Simulation summary

Task: estimate the PBE0-D3(BJ)/SMD//B3LYP-D4 result for the aqueous cleavage of the B-O bond of [BF3-OH]⁻ by HF with H3O⁺ (3 further explicit waters, etchant at 1 mol/L, its parts already together, direct path with no adduct) (remark: this method missed its lab check).
Answer: per-bond log10 TST rate (rate in s⁻¹) for 1 M preassociated etchant at T = 25 °C -3.8

Task: estimate the r²SCAN+rVV10 on rev-vdW-DF2 geometries result for an ordered monolayer of the thiol C6H6S (R-SH → RS* + ½ H2, R = phenyl) on tetragonal W2N of β-Mo2N type, bare (001) surface (molecules packed at 3.64 per nm², 2 to a cell) (remark: not checked against measurements; the uncoated surface has a lower, rebuilt form; a ring has leant over, and binds through its carbons).
Answer: grafting energy per molecule from the vapour onto the ungrafted surface (favourable when negative) -2.94 eV

Task: estimate the hybrid DFT (HSE06) result for an Ir substitutional on Ga in monoclinic Ga2O3 (charge +1, spin 1/2, on the Ga site with 6 O at a mean 2.00 Å, about Cs symmetry, nucleus: Ga with 4 O at 1.82 to 1.91 Å, 3.36 Å from the atom with the most spin).
Answer: CQ(⁶⁹Ga) 22.2 MHz, asymmetry parameter η 0.10, integrated spin magnetization in the atom's Voronoi volume 0.005 electrons, net s-electron spin within the atom's projector augmented-wave sphere 0.002 electrons, integrated p spin density inside the atomic PAW sphere 0.004 electrons and d-orbital spin population in the atom's PAW sphere 0.001 electrons

Task: estimate the DFT (r2SCAN) result for an In atom (bonded to 5 O; 2.49 Å from the defect) at an O vacancy holding one H (charge +1; as H on metal; the missing O was bonded to 2 In and 1 Ga; nearest metals Ga at 1.8 Å, In at 2.5 Å, In at 2.5 Å, Zn at 3.2 Å and In at 3.6 Å) in amorphous multicomponent oxide with In, Ga and Zn cations in a mole ratio of 5:1:6 (remark: not checked against measurements; a learned potential made the glass; without the cell's charged background, about 0.2 eV higher per unit of positive charge; with the core hole its sign may differ).
Answer: initial-state In 1s core-level binding energy shift relative to the In average in the defect-free film 0.36 eV and In 1s binding energy shift without final-state effects, relative to the same atom in the absence of the defect 0.33 eV